DFT results

trigonal CsInVCl6 in P312, no. 149 was studied in r²SCAN+U+rVV10, where its mean atomic volume equals 31.5 A^3/atom.